Within r²SCAN, ordered Cd₀.₅Zn₀.₅S in P4̄m2, tetragonal is found to have a lattice thermal conductivity κa at 300 K from r2SCAN BTE calculations of 14.33 W/mK, a b-axis lattice thermal conductivity at 300 K from the Boltzmann transport equation with r2SCAN of 14.33 W/mK, a c-axis phonon thermal conductivity κph at T = 300 K (Boltzmann transport equation, r²SCAN meta-GGA) of 13.16 W/mK, a r2SCAN BTE mean free path Λ50 at 50% thermal conductivity accumulation at 300 K of 166.5 nm, a mean κ_lat at 300 K with no phonon–isotope scattering (r2SCAN phonon BTE) of 14.85 W/mK and a Γ_4ph/Γ_total of heat-carrying phonons at 300 K (r2SCAN, BTE) of 23.0 %.